Simulation summary

Formula & Space group & Case & Theory & Result \\
\hline
ZnTi$_{0.75}$Ge$_{0.25}$O$_3$ & R-3, #148 & statistically disordered mixed crystal & r2SCAN meta-GGA & average Ti–O bond length 1.97 Å; average Ge–O bond length 1.91 Å \\
Ni$_{0.333}$Ca$_{0.667}$Nb$_2$O$_6$ & Pbcn, #60 & statistically disordered mixed crystal & r2SCAN+U & average Ni–O bond length 2.12 Å; average Ca–O bond length 2.33 Å \\
AlN$_{0.967}$As$_{0.033}$ & P6$_3$mc, #186 & statistically disordered mixed crystal & r2SCAN meta-GGA & average Al–N bond length 1.90 Å; average Al–As bond length 2.25 Å \\
In$_3$TeSe$_3$ & R-3m, #166 & statistically disordered mixed crystal & r2SCAN+rVV10 & average In–Te bond length 2.97 Å; average In–Se bond length 2.86 Å \\
Ga$_{0.875}$V$_{0.125}$N & P6$_3$mc, #186 & statistically disordered mixed crystal & r2SCAN meta-GGA & average Ga–N bond length 1.95 Å; average V–N bond length 1.98 Å \\
Pb0.5La0.5S & Fm-3m & random alloy & r2SCAN+rVV10 & average Pb–S bond length 3.08 Å; average La–S bond length 2.96 Å \\
Ga$_{1.75}$Sc$_{0.25}$O$_3$ & C2/m, #12 & statistically disordered mixed crystal & r2SCAN meta-GGA & average Ga–O bond length 1.94 Å; average Sc–O bond length 2.05 Å \\
ZrGe$_{0.1}$Si$_{0.9}$O$_4$ & I4$_1$/a, #88 & statistically disordered mixed crystal & r2SCAN meta-GGA & average Ge–O bond length 1.76 Å; average Si–O bond length 1.65 Å \\
Hf$_{0.762}$Mo$_{0.238}$S$_2$ & P-3m1, #164 & statistically disordered mixed crystal & r2SCAN+rVV10 & average Hf–S bond length 2.53 Å; average Mo–S bond length 2.48 Å \\
LaY$_{0.5}$Pd$_{0.5}$O$_3$ & Pnma, #62 & statistically disordered mixed crystal & r2SCAN meta-GGA & average Y–O bond length 2.24 Å; average Pd–O bond length 2.13 Å \\
CaV$_{0.75}$Al$_{1.25}$O$_4$ & Pnma, #62 & statistically disordered mixed crystal & r2SCAN+U & average V–O bond length 2.03 Å; average Al–O bond length 1.95 Å \\
Ba$_5$Nb$_{0.5}$Ta$_{3.5}$O$_{15}$ & P-3m1, #164 & statistically disordered mixed crystal & r2SCAN meta-GGA & average Nb–O bond length 1.96 Å; average Ta–O bond length 1.96 Å \\
Sc$_{0.5}$Cr$_{0.5}$N & Fm-3m, #225 & statistically disordered mixed crystal & r2SCAN meta-GGA & average Sc–N bond length 2.19 Å; average Cr–N bond length 2.13 Å \\
ZrFeSi$_{0.25}$P$_{0.75}$ & Pnma, #62 & statistically disordered mixed crystal & r2SCAN meta-GGA & average Zr–Si bond length 2.71 Å; average Zr–P bond length 2.69 Å; average Fe–Si bond length 2.44 Å; average Fe–P bond length 2.42 Å \\
Ni$_{0.5}$Mn$_{0.5}$TiO$_3$ & R-3, #148 & statistically disordered mixed crystal & r2SCAN+U & average Ni–O bond length 2.10 Å; average Mn–O bond length 2.17 Å \\
Mg0.875Ag0.125Te & P63mc & random alloy & r2SCAN+rVV10 & average Mg–Te bond length 2.79 Å; average Ag–Te bond length 2.76 Å \\